At the PBEsol level, O substituting for As in a sheet of BAs (1 in 16) (remark: doubtful) shows a net spin magnetic moment per cell of 0.991 μ_B.
At the mBJ level, Li substituting for Zn (3-fold site) in Zn2SnGeO6 (space group R3) (25% Li) shows a net spin magnetic moment per cell of 1 μ_B and a largest single-site spin moment (m$_{max}$) of 0.123 μ_B.
At the PBEsol0 level, a neutral Li interstitial in Cd5S2SeTe2 (space group Cm) (30-atom cell) (remark: doubtful) shows a net spin magnetic moment per cell of 0.000 μ_B and a largest single-site spin moment (m$_{max}$) of 0.000 μ_B.
At the PBE level, N substituting for S (site 6 of 6) in LiScS2 (space group P3m1) (1 in 18) (remark: doubtful: the moment doesn't fit the electron count, so bands are partly filled on this k-mesh) shows a net spin magnetic moment per cell of 0.751 μ_B and a largest single-site spin moment (m$_{max}$) of 0.131 μ_B.
At the PBE level, vanadium on the W site in D019 WCo$_{3}$ (space group P6$_{3}$/mmc, no. 194) (substituted fraction x = 1/6) shows a net spin magnetic moment per cell of 6.212 μ_B and a largest single-site spin moment (m$_{max}$) of 0.467 μ_B.
According to PBE, Se substituting for F in PbF2 (space group R-3m) (under -3% of biaxial strain in the (111) plane, 1 in 16) has a net spin magnetic moment per cell of 1 μ_B and a largest single-site spin moment (m$_{max}$) of 0.251 μ_B.
At the r2SCAN level, a neutral vacancy on the Sc sublattice (VSc) in LaScAl$_{2}$O$_{6}$ (space group Imm2, no. 44) (40-atom host supercell) shows a net spin magnetic moment per cell of 3 μ_B and a largest single-site spin moment (m$_{max}$) of 0.455 μ_B.
According to r2SCAN, a neutral Zn-on-Ge antisite defect (ZnGe) (site 2 of 2) in MgZnGe$_{4}$O$_{10}$ (space group Amm2, no. 38) (48-atom host supercell) has a net spin magnetic moment per cell of 2 μ_B and a largest single-site spin moment (m$_{max}$) of 0.328 μ_B.
According to r2SCAN, a neutral S-on-W antisite defect (SW) in WS$_{3}$ (tungsten(VI) sulfide) (space group P4/ncc, no. 130) (32-atom host supercell) (remark: doubtful) has a net spin magnetic moment per cell of 0.222 μ_B and a largest single-site spin moment (m$_{max}$) of 0.103 μ_B.
According to r2SCAN+D3(BJ), Ga substituting for Cd in Cd2ZnCl6 (space group P-3m1) (12.5% Ga) has a net spin magnetic moment per cell of 1 μ_B and a largest single-site spin moment (m$_{max}$) of 0.437 μ_B.
According to PBEsol, a neutral vacancy on the Al sublattice (VAl) (site 1 of 2) in LaAlO$_{3}$ (lanthanum aluminum oxide) (space group Cmcm, no. 63) (30-atom host supercell) has a net spin magnetic moment per cell of 3 μ_B and a largest single-site spin moment (m$_{max}$) of 0.620 μ_B.
According to RPBE, Ti on the Bi site (TiBi) in Li$_{2}$NbBiO$_{6}$ (space group R$\bar{3}$, no. 148) (substituted fraction x = 1/4) has a net spin magnetic moment per cell of 1 μ_B and a largest single-site spin moment (m$_{max}$) of 0.148 μ_B.
According to PBE, a neutral N-on-Al antisite defect (NAl) (site 2 of 2) in GaAl$_{2}$N$_{3}$ (space group Cmc2$_{1}$, no. 36) (24-atom host supercell) has a net spin magnetic moment per cell of 0.001 μ_B and a largest single-site spin moment (m$_{max}$) of 0.164 μ_B.
At the PBEsol level, neutral interstitial Cs (Cs$_\text{i}$) in Cs$_{2}$AgYBr$_{6}$ (space group Fm$\bar{3}$m, no. 225) (30-atom host supercell) (remark: doubtful) shows a net spin magnetic moment per cell of 0.925 μ_B.
According to PBEsol+U, Cu substituting for Zn (site 3 of 3) in Mg2Zn3O5 (space group Cm) (1 in 9) has a net spin magnetic moment per cell of 1 μ_B and a largest single-site spin moment (m$_{max}$) of 0.713 μ_B.
At the mBJ level, C on the N site (CN) in Ge$_{3}$N$_{4}$ (trigermanium tetranitride) (space group I$\bar{4}$3d, no. 220) (substituted fraction x = 1/16) shows a net spin magnetic moment per cell of 1 μ_B and a largest single-site spin moment (m$_{max}$) of 0.441 μ_B.
At the rSCAN level, a neutral vacancy on the Sc sublattice (VSc) (site 2 of 2) in YSc$_{2}$AlN$_{4}$ (space group P2/m, no. 10) (32-atom host supercell) (remark: doubtful: the moment doesn't fit the electron count, so bands are partly filled on this k-mesh) shows a net spin magnetic moment per cell of 1.423 μ_B and a largest single-site spin moment (m$_{max}$) of 0.196 μ_B.
According to r2SCAN, Ge on the Al site (GeAl) (site 1 of 5) in InAl$_{5}$N$_{6}$ (space group P3m1, no. 156) (doped with 6.67% germanium) (remark: doubtful) has a net spin magnetic moment per cell of 0.124 μ_B and a largest single-site spin moment (m$_{max}$) of 0.009 μ_B.
According to PBE+D3(BJ), Pb on the Ga site (PbGa) in In$_{3}$GaAs$_{2}$Sb$_{2}$ (space group P3m1, no. 156) (substituted fraction x = 1/4) (remark: doubtful: the moment doesn't fit the electron count, so bands are partly filled on this k-mesh) has a net spin magnetic moment per cell of 0.586 μ_B and a largest single-site spin moment (m$_{max}$) of 0.115 μ_B.
According to mBJ, Ge on the Al site (GeAl) (site 1 of 3) in YAl$_{3}$O$_{6}$ (space group R3, no. 146) (doped with 8.33% germanium) has a net spin magnetic moment per cell of 1 μ_B and a largest single-site spin moment (m$_{max}$) of 0.430 μ_B.
At the LDA level, Cl substituting for S (site 1 of 4) in HfSnS4 (space group P3m1) (1 in 16) (remark: doubtful) shows a net spin magnetic moment per cell of 0.198 μ_B and a largest single-site spin moment (m$_{max}$) of 0.028 μ_B.
At the PBEsol level, Fe substituting for Zn (site 1 of 2) in MgZn4O5 (space group Imm2) (12.5% Fe) (remark: doubtful: the moment doesn't fit the electron count, so bands are partly filled on this k-mesh) shows a net spin magnetic moment per cell of 4.282 μ_B and a largest single-site spin moment (m$_{max}$) of 3.288 μ_B.
According to mBJ, a neutral B-on-P antisite in B6N5P (space group R3) (48-atom cell) has a net spin magnetic moment per cell of 2 μ_B and a largest single-site spin moment (m$_{max}$) of 0.553 μ_B.
At the PBEsol level, a neutral Ta-on-Li antisite in ferroelectric LiTaO3 (space group R3c) (40-atom cell) shows a net spin magnetic moment per cell of 2 μ_B.